Computed values

Q: What does rev-vdW-DF2 give for a bilayer of GaSe-type GaInSe2 (Se-In-Ga-Se from the bottom) on SnSe2 in AbC BaaB stacking (sites lettered from the bottom, anions in capitals, strained to a common lattice) (remark: not checked against measurements)?
A: The valence band maximum relative to the vacuum above is -5.837 eV and the conduction band minimum relative to the vacuum above is -5.305 eV.

Q: What does HSE06 on r²SCAN+rVV10 geometries give for a parallel-aligned van der Waals bilayer of WSi$_2$N$_4$ with an AbBcBbA bottom layer and a BcCaCcB top layer (under a vertical pressure of 4 GPa, sites lettered from the bottom, anions in capitals) (remark: not checked against measurements)?
A: The valence band maximum relative to the vacuum above (at Γ) is -5.210 eV, the share of the valence band maximum on layer 1 from the bottom is 96 %, the share of the valence band maximum on layer 2 from the bottom is 4 %, the conduction band minimum relative to the vacuum above (at K) is -2.790 eV, the share of the conduction band minimum on layer 1 from the bottom is 0.00 % and the share of the conduction band minimum on layer 2 from the bottom is 100 %.

Q: What does rev-vdW-DF2 with spin-orbit coupling give for ZrSSe on SnSe$_2$ with the Se plane at the interface (Se-Zr-S upward), AbC AbC stacking (sites lettered from the bottom, anions in capitals, strained to a common lattice) (remark: not checked against measurements)?
A: The valence band maximum relative to the vacuum above (at Γ) is -5.830 eV, the share of the valence band maximum on layer 1 from the bottom is 91 %, the share of the valence band maximum on layer 2 from the bottom is 9 %, the conduction band minimum relative to the vacuum above (at M) is -5.374 eV, the share of the conduction band minimum on layer 1 from the bottom is 38 % and the share of the conduction band minimum on layer 2 from the bottom is 62 %.

Q: What does rev-vdW-DF2 give for a parallel-aligned CdBr$_2$ homobilayer with AbC/AbC registry (sites lettered from the bottom, anions in capitals) (remark: not checked against measurements)?
A: The valence band maximum relative to the vacuum above is -7.315 eV and the conduction band minimum relative to the vacuum above is -4.408 eV.

Q: What does rev-vdW-DF2 give for 1L-PtS$_2$ on polar 1L-Al$_2$Te$_3$ (α-In$_2$Se$_3$ type) (2×2 on √3×√3 cells, rotated by 30°, the polar layer strained to fit, the polar layer's dipole away from PtS2, which lies on its sixfold side) (remark: not checked against measurements)?
A: The valence band maximum relative to the vacuum above is -5.951 eV and the conduction band minimum relative to the vacuum above is -5.104 eV.

Q: What does optB86b-vdW give for a 6-layer stack of BN in Ab Bc Ca Bc Ca Ab stacking (sites lettered from the bottom, anions in capitals) (remark: not checked against measurements)?
A: The valence band maximum relative to the vacuum above is -5.577 eV and the conduction band minimum relative to the vacuum above is -1.532 eV.

Task: estimate the rev-vdW-DF2 with spin-orbit coupling result for a bilayer of HfSSe (S-Hf-Se from the bottom) on ZrS2 in AbC BaC stacking (sites lettered from the bottom, anions in capitals, strained to a common lattice) (remark: not checked against measurements).
Answer: valence band maximum relative to the vacuum above (at Γ) -5.755 eV, share of the valence band maximum on layer 1 from the bottom 0.00 %, share of the valence band maximum on layer 2 from the bottom 100 %, conduction band minimum relative to the vacuum above (at M) -5.495 eV, share of the conduction band minimum on layer 1 from the bottom 98 % and share of the conduction band minimum on layer 2 from the bottom 2 %

Q: What does rev-vdW-DF2 give for a parallel-aligned CaI$_2$ homobilayer with AbC/AbC registry (sites lettered from the bottom, anions in capitals) (remark: not checked against measurements)?
A: The valence band maximum relative to the vacuum above is -6.776 eV and the conduction band minimum relative to the vacuum above is -3.090 eV.